Simulation summary

1. La2ScS3 (Immm): SCAN (remark: doubtful: it includes the strain energy of another functional's geometry) formation energy from the elements -2.25 eV/atom
2. L12 AuCu3 (Pm-3m), (111) surface, 4.4 Å film: PBE+D3(BJ) calculated bandgap energy 0.00 eV [observed: bulk AuCu3 (Pm-3m): band gap 0 eV (a metal, no gap)]
3. Ti2Nb2MnFe7 (P3m1): LDA density 8.537 g cm⁻³, average nearest-neighbor distance ⟨dNN⟩ 2.420 Å, lattice parameter a 4.647 Å, cell length c 7.566 Å, avg. distance from Fe to its 6 NNs 2.330 Å, avg. distance from Mn to its 6 NNs 2.339 Å
4. BiAuO3 (Ama2), (010) surface, 19.8 Å film: PBEsol surface formation energy 0.61 J m⁻²
5. (11-20)-oriented ordered Cd0.5Zn0.5Te surface (P3m1), thickness t = 13.3 Å: r2SCAN+D3(BJ) calculated bandgap energy 1.94 eV
6. (1 1 0)-oriented ordered Sn0.5Ge0.5 surface (F-43m), d_slab = 6.6 Å, hydrogen termination: PW91 IP 4.73 eV
7. (0 1 0)-oriented InAl2AsSb2 surface (Cm), thickness t = 4.4 Å: r²SCAN E_vac − E_CBM 3.65 eV
8. InGa3Se2S2 (P3m1), Zn-for-In substitution, 1/4 substitution: PBE+D3(BJ) ΔE_sub 0.53 eV
9. BiTeI (P3m1), free-standing 2D crystal, thickness of 3 layers: r2SCAN+rVV10 (remark: doubtful) IP 4.95 eV
10. TaAs, (100) surface slab, thickness ~9 Å, P replacing the outermost As atoms: RPBE near-Fermi-level density of states (DOS, window half-width ≈ 0.2 eV) 0.563 states/eV per atom
11. NbSnPtSe4S2, sheet: LDA (remark: doubtful) near-Fermi-level density of states (DOS, window half-width ≈ 0.4 eV) 0.388 states/eV per atom
12. CdSnS2 (R3m): r2SCAN+D3(BJ) V/N 27.5 Å3/atom